{"formula": "monoclinic HfO₂", "sg": "P2₁/c, no. 14", "case": "Wᵢ, μ_tot(q = +2) = 0 μB, μ_tot(q = +1) = 1 μB", "xc": "HISS", "remark": "such values missed their lab check", "vertical emission energy for radiative capture of an electron by the defect in charge state +2 [eV]": 0.51, "vertical defect-to-conduction-band transition energy, initial charge +1 [eV]": 3.34}
{"formula": "missing O atom near the interface of a HfO₂ film on GaAs(110)", "case": "0.0 Å deep in GaAs, measured from interface 1 (upper (110) face of GaAs against HfO₂), 1 Ga + 1 Hf neighbours", "xc": "hybrid DFT (HSE06)", "remark": "one site in one model", "M_tot (spin) for charge state +2 [Bohr magnetons]": 0.00, "d_min(Ga-Hf) across the vacancy, q = +2 [Å]": 4.20}
{"formula": "zinc-blende GaAs", "case": "W(Ga), charge 0, spin 1/2, about D2d symmetry, nucleus: W with 4 As at 2.45 Å, part of the defect and with the most spin", "xc": "hybrid DFT (HSE06)", "remark": "the ground state is unsure", "N↑ − N↓ in the atom's Voronoi cell [electrons]": 0.826, "spin-up minus spin-down s occupation in the atom's PAW sphere [electrons]": 0.060, "d-projected spin magnetization within the atom's PAW sphere [electrons]": 0.655}
{"formula": "SiH₂I₂* scission to SiHI₂* + H* over Ni-terminated δ-phase Ni₂Si (100) (lattice axes b < a < c) carrying 5.7 preadsorbed CO per nm²", "case": "slab cell with a surface area of 1.05 nm²", "xc": "optB88-vdW//rev-vdW-DF2", "remark": "the same calculation in rev-vdW-DF2 missed its lab check on clean surfaces' barriers; the layer rearranges into a higher form than its reference, and a lower one may exist; no saddle was found on the path", "peak energy of the proposed pathway relative to the adsorbed products at infinite separation [eV]": 0.22, "barrier along the proposed path, relative to the gas-phase reactant [eV]": -1.66, "peak energy shift ΔE_peak vs. the clean surface (proposed path, gas-referenced energies) [eV]": 0.62}
{"formula": "Σ3 (111)[1-10] symmetric tilt grain boundary in L12 Al3Sc", "case": "loaded in tension along the interface normal at 0 K, lateral lattice parameters held fixed, 40-site bicrystal, 5.8 Å narrowest in-plane repeat, 12 Å between GBs", "xc": "DFT-PBEsol", "remark": "not checked against measurements; too small to tell from the scatter between runs", "relative ideal tensile strength change compared with the pristine crystal tensioned along the same axis in its primitive cell [%]": -8.8}
{"formula": "amorphous In-Zn oxide (In:Zn = 1:5)", "case": "Zn atom (with a share of the trapped electrons; neighbours O at 1.93, 1.99 and 2.00 Å; nearest metal Zn at 2.43 Å; 2.31 Å from the defect) at interstitial H (charge -1; as a hydroxyl; nearest metals Zn at 2.0 Å, Zn at 2.3 Å, Zn at 2.5 Å, Zn at 2.5 Å and Zn at 2.8 Å)", "xc": "LAK ΔSCF on r2SCAN geometries", "remark": "not checked against measurements; a learned potential made the glass; it may ionize in a larger cell; metals trap two of the electrons, and in HSE06 such forms are almost never as stable as charge +1; without the cell's charged background, about 0.2 eV higher per unit of positive charge", "ΔBE(Zn 2p) relative to the Zn mean in the defect-free film [eV]": -0.30}
{"formula": "zinc-blende AlAs", "case": "Ti(Al), lowest-energy structure taken separately for each charge", "xc": "DD-r2SCAN", "remark": "not checked against measurements", "V_rel (q = +1, EF = VBM) [Å^3]": 3.4, "relaxation volume of the defect with charge +1, electron chemical potential at the CBM [Å^3]": 0.5, "dΔE_f/dε for (001) in-plane biaxial strain (positive in tension), q = +1, εF = 0 at the VBM [meV/%]": -17, "∂E_form/∂ε for [110] uniaxial loading with free lateral relaxation, tensile strain positive, charge +1, Fermi energy at the VBM [meV/%]": -9}
{"formula": "β-Si₃N₄(0001) (NH₂: 6.0 nm⁻², NH: 6.0 nm⁻²)", "case": "band of the N-H stretch of weakly hydrogen-bonded NH bonded to two Si (one mode per cell) at the reacting site after the step N-H* + Ru(EtCp)(dmpd) → N-Ru(EtCp)* + Hdmpd (dmpd = 2,4-dimethylpentadienyl), 1.5 nm² per periodic cell", "xc": "r2SCAN+rVV10", "remark": "the product may have lower forms", "d_avg of the bonds involved in the stretching mode [Å]": 1.020, "Cartesian IFC between the bonded atoms in the bond direction [eV/Å²]": 38.3, "H···N hydrogen bond distance [Å]": 2.26}
{"formula": "CoAl(001)/PbZr₀.₅Ti₀.₅O₃(001)/CoAl(001) capacitor (P4mm film, Co-terminated electrodes) under short-circuit boundary conditions", "case": "17 cation planes thick, ending in (Zr,Ti)O2, ordered alloy, CsCl-type CoAl strained to fit the film, abrupt single-domain model", "xc": "r2SCAN+rVV10", "remark": "the same calculation in HSE06 missed its lab check; sensitive to spin; a band edge is near the Fermi level in r2SCAN+rVV10, so carriers may spill into the film", "electron barrier Φe at the interface with negative bound polarization charge [eV]": 1.44, "electron Schottky barrier height with polarization pointing toward the interface [eV]": 0.13, "hole barrier Φh at the interface with negative bound polarization charge [eV]": 1.38, "Φp (P pointing toward the interface) [eV]": 2.69}
{"formula": "PtAl₂", "sg": "Fm-3m, no. 225", "case": "Sb(Pt), chemical-potential range limited by precipitation of the pure elements or by vacancies forming spontaneously, without other compounds as competing phases", "xc": "optB86b-vdW on r2SCAN geometries", "remark": "not checked against measurements", "heat of solution of bulk antimony at the Pt-rich limit [eV]": 2.45, "heat of solution of bulk antimony at the Al-rich limit [eV]": -0.20}
{"formula": "perovskite SrZrO₃ with 2 substitutional Na_Sr and 1 V_O in 8 formula units", "case": "lowest-energy config. found, stress = 0, SG Pm, pseudocubic a ≤ b ≤ c, single domain, 0 K, const. strain", "xc": "DFT (LDA)", "remark": "the same calculation in r2SCAN+rVV10 missed its lab check; the cell is polar, so this may be a frozen ferroelectric's response", "mean static relative permittivity": 31.3, "static εr (E ∥ a)": 31.9, "b-axis static dielectric constant": 29.2, "static permittivity εc": 32.8}
{"formula": "amorphous Ga-Zn oxide (Ga:Zn = 1:1)", "case": "O atom (bonded to 1 Ga and 3 Zn; to 1 Ga and 2 Zn without the defect; 2.84 Å from the defect) at interstitial H (charge -1; as H on metal; nearest metals Zn at 1.6 Å, Ga at 2.1 Å, Ga at 2.4 Å, Zn at 3.0 Å and Zn at 3.1 Å)", "xc": "DFT (r2SCAN)", "remark": "such values missed their lab check; a learned potential made the glass; usually not the lowest form at this charge", "¹⁷O C_Q [MHz]": -2.67, "electric-field-gradient (EFG) asymmetry η": 0.77}
{"formula": "otherwise clean Ge(001)-2×1", "case": "reaction AsH* → As* + H* (decomposition of an adsorbed fragment; the group's H moves to a surface Ge atom that is two bonds from its site) bridging the two atoms of one dimer (Ge and Ge), 2.56 nm² cell", "xc": "transition-state theory on RPBE//r2SCAN+rVV10", "remark": "r2SCAN+rVV10 missed its lab check on barriers", "common logarithm of the reaction rate constant over the barrier (s⁻¹) at T = 300 °C": 3.9, "common logarithm of the reaction rate constant over the barrier (s⁻¹) at T = 400 °C": 5.2, "common logarithm of the reaction rate constant over the barrier (s⁻¹) at T = 500 °C": 6.2}
{"formula": "HfZrO4", "sg": "Cmmm", "case": "interstitial Li, with the pure elements as reservoirs", "xc": "rev-vdW-DF2 with HSE06 band edges", "remark": "a lower state may be missing; not checked against measurements", "defect formation energy at mid-gap [eV]": -1.69, "q minimizing the formation energy E_f(q) at EF = Eg/2 above the VBM [e]": 1}
{"formula": "amorphous In-Ga-Zn oxide (In:Ga:Zn = 2:1:1)", "case": "O atom (of a hydroxyl; neighbours Zn at 2.02 Å (which has 4 O), In at 2.11 Å (6 O); H at 0.973 Å; 0.97 Å from the defect) at interstitial H (charge -1; as a hydroxyl; nearest metals Zn at 2.6 Å, Ga at 2.7 Å, In at 2.7 Å, In at 2.7 Å and Zn at 3.1 Å)", "xc": "LAK ΔSCF on r2SCAN geometries", "remark": "a learned potential made the glass; it may ionize in a larger cell; metals trap two of the electrons, and in HSE06 such forms are almost never as stable as charge +1; without the cell's charged background, about 0.2 eV higher per unit of positive charge", "ΔBE(O 1s) relative to the O mean in the defect-free film [eV]": 0.69}
{"formula": "amorphous Ga-Zn oxide (Ga:Zn = 2:1)", "case": "O atom (bonded to 2 Ga and 1 Zn; 2.85 Å from the defect) at interstitial H (charge -1; as H on metal; nearest metals Zn at 1.7 Å, Zn at 1.7 Å, Ga at 2.5 Å, Ga at 3.1 Å and Ga at 3.3 Å)", "xc": "DFT (r2SCAN)", "remark": "such values missed their lab check; a learned potential made the glass; usually not the lowest form at this charge; includes a lasting rearrangement of the glass", "¹⁷O C_Q [MHz]": 5.73, "electric-field-gradient (EFG) asymmetry η": 0.41}
{"formula": "GaP (F-43m) with C on 6.25% of the Ga sites (1.5×10²¹ cm⁻³)", "case": "periodic array of neutral dopants, at the undoped r2SCAN lattice, no spin-orbit coupling", "xc": "LAK on r2SCAN geometries", "remark": "not checked against measurements", "L-valley offset from the conduction band edge in the undoped material [eV]": 0.234, "conduction valley offset ΔEΓ from the band edge (undoped host) [eV]": 0.657}
{"formula": "CH₂CH₂OH(ads) on Ru(0001) (1.9 CH3C5H4/nm² preadsorbed)", "case": "slab cell with a surface area of 1.59 nm²", "xc": "rev-vdW-DF2", "remark": "this method missed its lab check on clean surfaces; the clean surface's cell may differ in width", "weakening of adsorption relative to the clean surface (positive if weaker) [eV]": 0.27}
{"formula": "elementary step MoO₂F₂* → MoOF₂* + O* on C₂H₅-covered Mo(110) with 3.6 preadsorbed C₂H₅ per nm²", "case": "slab cell with a surface area of 1.12 nm²", "xc": "harmonic transition-state theory on r2SCAN+rVV10//rev-vdW-DF2", "remark": "the same calculation in rev-vdW-DF2 missed its lab check on clean surfaces' barriers; the layer rearranges into a higher form than its reference, and a lower one may exist; may be too fast, as any rise to the separated fragments isn't counted", "log10 of the forward rate coefficient in s⁻¹ at 200 °C": 10.2, "log10 of the forward rate coefficient in s⁻¹ at 300 °C": 10.7, "log10 of the forward rate coefficient in s⁻¹ at 400 °C": 11.0, "log10 of the reactive uptake coefficient at 300 °C, excluding site blocking by the layer": 0.0}
{"formula": "indium zinc oxide (amorphous, 1 In per 2 Zn)", "case": "Zn atom (neighbours O at 1.98, 2.00 and 2.02 Å; H at 1.62 Å; nearest metal Zn at 2.80 Å; 1.62 Å from the defect) at an O vacancy holding two H (charge 0; as two H on metals; the missing O was bonded to 1 In and 3 Zn; nearest metals Zn at 1.8 Å, In at 1.8 Å, Zn at 2.2 Å, Zn at 2.7 Å and In at 3.2 Å)", "xc": "DFT (r2SCAN)", "remark": "not checked against measurements; a learned potential made the glass; with the core hole its sign may differ", "ΔEB(Zn 1s, initial state) with respect to the pristine-film Zn average [eV]": 0.47, "defect-induced initial-state shift in the Zn 1s binding energy of the same atom [eV]": 0.34}
{"formula": "the aqueous oxidation of the Ge-Si bond of Ge(SiH3)(OH)2-SiH3 (a cluster model of SiGe) by H2O2", "case": "6 further explicit waters, etchant at 1 mol/L, an alternative to the lowest path found, multistep oxidation", "xc": "ωB97M-V/C-PCM//B3LYP-D4", "remark": "this method missed its lab check; rough, as a constrained structure stands in for a saddle; ωB97M-V's barriers for Ge and SiGe are far above those from measured etch rates", "ΔG‡(25 °C, largest rise from reactants or any earlier minimum) [kJ mol⁻¹]": 88.0}
{"formula": "ZrSi₂", "sg": "Cmcm, no. 63", "case": "unsupported (110) film with a thickness of 0.84 nm, made, 14-layer slab, Si-terminated on both sides, outermost Si–Si interlayer spacing 0.37 Å before relaxation", "xc": "RPBE on rescaled r2SCAN geometries", "remark": "not checked against measurements", "energy per atom relative to the bulk crystal at 0 K (excess atoms referenced to diamond-structure Si) [eV per atom]": 0.374, "surface energy per nominal area at 0 K (excess atoms referenced to diamond-cubic Si) [J/m²]": 1.48}
{"formula": "a-InGaZnO (In:Ga:Zn = 3:1:1)", "case": "Zn atom (neighbours O at 1.93, 1.96 and 2.03 Å; H at 1.75 Å; nearest metal Ga at 2.89 Å; 1.75 Å from the defect) at an O vacancy with one H 2.2 Å away (charge 0; as H on metal; the missing O was bonded to 2 In and 1 Ga; the metals nearest to the vacant site are In at 1.7 Å, Ga at 1.9 Å, In at 2.9 Å, Zn at 3.2 Å and In at 3.4 Å)", "xc": "LAK on r2SCAN geometries", "remark": "a learned potential made the glass; it may ionize in a larger cell; this form is never the stable one in HSE06", "s-like net spin within the atom's PAW radius [electrons]": 0.012, "np↑ − np↓ within the atomic PAW sphere [electrons]": 0.019, "d spin density integrated over the atom's PAW sphere [electrons]": 0.010}
{"formula": "aqueous reaction of the HF₂⁻ ion with B(OH)₂-OSi(OH)₃ (a model cluster for borosilicate glass) that breaks the B–O bond", "case": "cluster-continuum, 1 added explicit waters, etchant at 1 M, addition–elimination via an adduct", "xc": "PBE0-D3(BJ)/SMD//B3LYP-D4", "remark": "this method missed its lab check; with so few waters the separated reactants lie too high, so the etchant seems too reactive", "complexation free energy at 25 °C (reactant complex minus separated reactants) [kJ mol⁻¹]": -2.5, "relative Gibbs energy of TS1 (B-F bond forming and H transfer, 25 °C, separated reactants taken as zero) [kJ mol⁻¹]": 34.9, "ΔG(separated reactants → intermediate adduct) at 25 °C [kJ mol⁻¹]": -0.6, "ΔG(TS2, B–O cleavage + H transfer) vs. separated reactants at 25 °C [kJ mol⁻¹]": 48.3, "relative free energy of the product complex (PC) at 25 °C, with the sum of the isolated reactants set to zero [kJ mol⁻¹]": -18.5}
{"formula": "rock-salt AlN co-doped with 4.17 at.% Ga and 4.17 at.% Y (cation basis)", "case": "σ = 0, single SQS configuration, Al₄₄Ga₂Y₂N₄₈", "xc": "r2SCAN+rVV10", "remark": "the same calculation in HSE06 missed its lab check", "calculated band-gap energy (counting any defect levels) [eV]": 4.4}
{"formula": "wurtzite AlN", "case": "As(N), μ_tot(q = +1) = 1 μB, μ_tot(q = 0) = 0 μB", "xc": "HISS", "remark": "such values missed their lab check", "photoluminescence linewidth at 0 K for recombination of a conduction-band electron with the defect in charge state +1 [eV]": 0.57, "spectral width of the emission at T = 0 K (h⁺ capture, initial q = 0) [eV]": 0.51}
{"formula": "2H-MoSe2", "sg": "P63/mmc", "case": "Rh on Mo's site", "xc": "G0W0@r2SCAN + r2SCAN+rVV10 relaxation energies", "remark": "less sure for a partly filled d or f shell; not converged with the cell's size; not checked against measurements", "transition level ε(0/+1) measured from the VBM [eV]": 0.43, "transition level ε(-1/0) measured from the VBM [eV]": 0.99}
{"formula": "hcp-Ru/rock-salt-TaN/hcp-Ru stack with (0001) electrodes and an 7-atomic-layer, N-terminated TaN(111) barrier", "case": "bottom layer first, near-coincidence cell with 4, 3 and 4 surface unit cells, strain no more than 0.3%, twist angles between neighbouring crystals' close-packed directions θ1 = 30°, θ2 = 30°", "xc": "PBEsol + Landauer transport", "remark": "the same calculation in r2SCAN missed its lab check on sharp joins of pure metals; an idealized interface; a form of nearly equal energy has another resistance; a layer is distorted or partly rebuilt; this functional has a lower form", "AR [fΩ m²]": 36.7, "mean electron reflectivity [%]": 98.4, "G/A (Landauer) [×10¹⁵ S/m²]": 0.02684}
{"formula": "diamond cubic Si", "case": "Zn(Si)–Sn(Si) center, μ_tot(q = -1) = 1 μB, μ_tot(q = -2) = 0 μB", "xc": "hybrid DFT (HSE06)", "remark": "such values missed their lab check", "reorganisation energy λ for q = -1, starting at the q = -2 equilibrium geometry [eV]": 0.14, "SHR in charge state -1, from the geometry of charge state -2": 6.2, "effective harmonic phonon energy of the q = -1 potential energy curve in the -1/-2 configuration coordinate diagram [meV]": 22, "reorganisation energy λ for q = -2, starting at the q = -1 equilibrium geometry [eV]": 0.14, "SHR in charge state -2, from the geometry of charge state -1": 6.1, "effective harmonic phonon energy of the q = -2 potential energy curve in the -1/-2 configuration coordinate diagram [meV]": 24}
{"formula": "o-phase Hf₀.₅Zr₀.₅O₂ MIM stack with TiN(111) as both electrodes", "case": "Zr atom (bonded to 6 O at 2.08 to 2.40 Å and 1 F at 2.15 Å; bonded to the added F; 2.8 Å into the orthorhombic Hf0.5Zr0.5O2 from the electrode's outer plane that the polarization points towards) at F on O's site (1.1 Å outside the electrode's outer plane that the polarization points towards) in a stack", "xc": "DFT (r2SCAN)", "remark": "one small model of the interface; includes a wider rearrangement of the stack; atoms move off their sites; the stack's own moments are left out", "Bader charge on Zr in the ground state [e]": 2.59, "number of electrons gained by the core-ionized atom in bands within ~1 eV of EF": 1.22}
{"formula": "4H-SiC", "case": "Re(Si), 4H polytype, charge +1, spin 1, on the quasi-cubic site of Si, about C3v symmetry, nucleus: Si with 4 C at 1.87 to 1.91 Å, 3.09 Å from the atom with the most spin, mean of 3 alike", "xc": "PBEsol on HSE06 geometries", "N↑ − N↓ in the atom's Voronoi cell [electrons]": 0.025}
{"formula": "bare (111)-oriented platinum surface", "case": "ordered monolayer of the sulfonic acid C8H18O3S (R-SO3H → RSO3* + ½ H2, R = octyl)", "xc": "r2SCAN+rVV10 on rev-vdW-DF2 geometries", "remark": "not checked against measurements; a small difference, which magnifies errors; at one density or more, includes a rearrangement of the surface", "energy change per molecule added on taking the packing density from 3.75 to 4.28 per nm² (negative if energy is released) [eV]": -2.2, "energy change per molecule added on taking the packing density from 4.28 to 5.00 per nm² (negative if energy is released) [eV]": -0.7}